Calculated properties

crystal, system, theory, remark, H-H distance in the transition state (breaking bond) [Å], magnitude of the transition state's imaginary frequency (rigid slab) [cm-1], net Bader charge on the adsorbate in the transition state [e], zero-point correction to the forward barrier [eV]
reaction H2* → 2 H* on Si-terminated tetragonal WSi2(112) precovered with 14.5 Si per nm², A = 1.24 nm², rev-vdW-DF2, the surface itself rearranges; the layer rearranges into a lower form than its reference; the search may have missed a lower arrangement of the layer, 0.89, 386, -0.22, 0.00